Simulation summary

According to DFT-LDA, a 2D slab of stibnite antimony(III) sulfide (layer count 2) has an electron affinity of 4.40 eV.

According to MACE-MPA-0 (machine-learned potential), Co2TiSnO6 (R3) has a Hill-averaged shear modulus GH of 58.75 GPa, a Young's modulus E in the Hill approximation of 157.4 GPa, an elastic stiffness constant C11 of 262.1 GPa, an elastic stiffness constant C12 of 136.4 GPa, an elastic stiffness constant C13 of 109.4 GPa and an elastic stiffness constant C33 of 240.5 GPa.

At the DFT (PBEsol) level, FeCoAs2(010) surface (Pmn21) (5.2 Å thick) (remark: doubtful) shows an average nearest-neighbor distance ⟨dNN⟩ of 2.296 angstrom, a film thickness measured between the outermost atomic centers of 5.159 angstrom and a minimum interatomic distance of 2.281 angstrom.

At the DFT (PBE) level, a Sc atom occupying a Ti lattice site in TiNiSi2 (P4/mmm) (site fraction 1/8) shows a substitution energy E_sub of 0.18 eV.

At the DFT-LDA level, a Se atom occupying a P lattice site (site 2 of 2) in TiP-type hafnium monophosphide (site fraction 1/16) (remark: doubtful: it includes the strain energy of another functional's geometry) shows a substitution energy E_sub of 0.90 eV.

According to r2SCAN meta-GGA, bismuthyl iodide (Pnma) has a mean high-frequency relative permittivity of 6.673 and a zero-frequency electronic refractive index (directional average) of 2.583.

At the DFT (PBEsol) level, Al4NAs2P (Pmm2) shows an average volume per atom of 18.3 Å³/atom.

According to TPSS, Ta2Nb3N5(100) surface (C2) (15.5 Å thick) has a work function of 3.07 eV.

According to PBE0, zircon-type yttrium orthophosphate(110) surface (7.3 Å thick) has an electron affinity of 1.82 eV.

At the PBE+D3(BJ) level, Zn substituting for Al (site 2 of 4) in Al4Te2SeS (P3m1) (1 in 16) shows a lattice parameter along the a axis of 3.875 angstrom, a lattice constant c of 16.07 angstrom, an average nearest-neighbor distance at the 4-coordinate dopant site of 2.500 angstrom and a relative variation of the volume per atom of -1.615 %.

At the rVV10 level, a 2D slab of TaMoSe4 (Cm) (layer count 3) shows a density of states within about 0.2 eV of the Fermi energy of 0.619 states/eV per atom.

According to GLLB-SC, a sheet of W2Se3S (Cm) (2 layers) (remark: doubtful) has a conduction-band effective mass of 0.51 m_e.

At the DFT (PBEsol) level, the (010) surface of HfZrO4 (Pc) (10.1 Å film) shows an average nearest-neighbor distance ⟨dNN⟩ of 2.049 angstrom, a film thickness measured between the outermost atomic centers of 9.246 angstrom and a minimum interatomic distance of 1.956 angstrom.

According to PW91, Al2PAs(11-20) surface (R3m) (9.9 Å thick) has an ionization potential of 5.40 eV.

At the DFT (PBEsol) level, a Cl atom occupying a Se lattice site in a sheet of tantalum(IV) selenide (Cl doping level: 12.5%) shows a thickness t measured between outermost atomic centres of 3.403 angstrom, an average nearest-neighbor distance at the 3-coordinate dopant site of 2.567 angstrom and a relative variation of the area per atom of -1.394 %.

At the r2SCAN meta-GGA level, the (001) surface of TiNbN2 (I41/amd) (8.6 Å film) shows an average nearest-neighbor distance ⟨dNN⟩ of 2.115 angstrom, a film thickness measured between the outermost atomic centers of 6.810 angstrom and a minimum interatomic distance of 2.029 angstrom.

According to DFT-LDA, MgZnO2(11-20) surface (P3m1) (4.9 Å thick) has an ionization potential of 5.97 eV.

According to rSCAN, YCuZn2 (Fm-3m) has a density of states within about 0.4 eV of the Fermi energy of 0.347 states/eV per atom.

According to HSE06 hybrid DFT, a sheet of BN (P-6m2) (2 layers) (remark: doubtful) has an ionization potential of 6.68 eV.

At the DFT (PBEsol) level, a Se atom occupying a S lattice site in sphalerite (zinc(II) sulfide) (site fraction 1/16) shows a lattice parameter along the a axis of 5.375 angstrom, an average nearest-neighbor distance at the 4-coordinate dopant site of 2.415 angstrom and a relative variation of the volume per atom of 0.929 %.

According to DFT (PBE), Ti substituting for Y in YB2C2 (P4/mbm) (1 in 8) has a lattice parameter along the a axis of 5.340 angstrom, a lattice constant c of 3.513 angstrom, an average nearest-neighbor distance at the 16-coordinate dopant site of 2.651 angstrom and a relative variation of the volume per atom of -2.124 %.

At the DFT-LDA level, P substituting for Te in Cd2SeTe (P-4m2) (1 in 8) shows a lattice parameter along the a axis of 4.353 angstrom, a lattice constant c of 6.132 angstrom, an average nearest-neighbor distance at the 4-coordinate dopant site of 2.452 angstrom and a relative variation of the volume per atom of -2.160 %.

At the TPSS level, quartz-type germanium oxide (remark: doubtful: it includes the strain energy of another functional's geometry) shows a heat of formation of -1.54 eV atom⁻¹. When it is measured, the formation enthalpy is -537.6 kJ/mol, or -1.857 eV/atom (hexagonal).

According to DFT (PBE), BeSnAs2 (R3m) has an average volume per atom of 22.9 Å³/atom.

According to r2SCAN meta-GGA, HfZrN2 (P-1) has a density of states within about 0.4 eV of the Fermi energy of 0.308 states/eV per atom.

According to DFT (PBEsol), a neutral missing Cs atom in cesium hexaiodostannate(IV) double perovskite (36 atoms per supercell, pure elements as reference) (remark: doubtful: it includes the strain energy of another functional's geometry) has an energy of formation of 4.68 eV.

At the DFT (PBE) level, SnGeO4(010) surface (Cmmm) (6.6 Å thick) shows an electron affinity of 6.29 eV.

According to PET-OMat-S+D3(BJ) (machine-learned potential), a sheet of ThTe2I2 (C2/m) (3 layers) has a cleavage energy of 0.30 J/m^2.

At the PET-MAD-S 1.6 (machine-learned potential) level, WMoS4 (Pmmn) (remark: doubtful: it includes the strain energy of another functional's geometry) shows a heat of formation of -0.96 eV atom⁻¹.

At the WC level, Al5P2As3(100) surface (I-4m2) (4.0 Å thick) shows an electron affinity of 3.61 eV.

According to PET-OMAD-S (machine-learned potential), LaIrGe3(100) surface (I4mm) (4.4 Å thick) has an E_surf of 1.01 J/m^2.

At the PET-OMat-S (machine-learned potential) level, Co3Al4 (Cm) (remark: without LO-TO splitting) shows a highest optical phonon frequency at Γ of 386 cm^-1.